compound; symmetry; case; method; remark; result
CoNi₅; P4/mmm; -; HSE03; -; "density of states within about 0.2 eV of the Fermi level 0.513 states/eV per atom; spin polarisation near the Fermi level -59.41 %; largest spin moment on one atom 2.138 μB"
SnGe₄S₃Te₂; I4mm; -; r2SCANh; -; theoretical smallest direct gap 0.647 eV
Mo₂ReSnS₈; Pm; -; HSE06+D3(BJ); -; density of states within about 0.4 eV of the Fermi level 0.206 states/eV per atom
ScVCr₂O₆; R3; -; r2SCAN; "not the ground state; doubtful"; electron effective mass 8.71 m_e
K₂CuAuI₆; I4/mmm; -; HSE06; -; formation energy -0.79 eV/atom
MgLi₈; I4/mmm; -; PET-OMAD-S (machine-learned potential); doubtful: it relaxed to a cell whose proportions differ from the given one's by over 8%; formation energy -0.01 eV/atom
Ru₂IrCo₃Ni₂; Pmmm; -0.75% biaxial strain in the (001) plane; OFR2; -; magnetic moment 0.76 μB/atom
Ca2Pd6Ga; C2/m; +1% uniaxial strain along [100]; PBEsol; -; volume 17.7 Å³/atom